DFT results

Task: estimate the r2SCAN ΔSCF on r2SCAN+rVV10 geometries result for a surface Hf atom (bonded to 6 O, and to Cl of the adsorbate; 0.8 Å below the adsorbate-free surface's top heavy atom; one of 4 alike) beside reacted NbCl5 (split into Cl4Nb (on Hf and O) and Cl (on Hf)) on bare monoclinic HfO2(-111) (coverage 0.76 per nm²) (remark: its lab check passed, but had no case like this; other products may be lower; less sure for a transition metal in a compound).
Answer: core-level Hf 4f7/2 binding-energy shift (relative to the substrate's own line) 0.04 eV, initial-state part of the Hf 4f7/2 shift (relative to the substrate's own line) 0.02 eV and final-state (screening) part of the Hf 4f7/2 shift (relative to the substrate's own line) 0.02 eV